formula; symmetry; functional; result
KCu2VSe4(010) surface; Ama2; r2SCAN+rVV10; valence band maximum below the vacuum level 4.39 eV
SrMg2Rh(041) surface; Cmcm; r²SCAN; E_vac − EF 3.02 eV
Ti3MoIr2(10-14) surface; P-3m1; r²SCAN; surface formation energy 3.01 J/m2
PaIr3; Pm-3m; r²SCAN; "shear modulus of elasticity 138 GPa; Young modulus 356 GPa"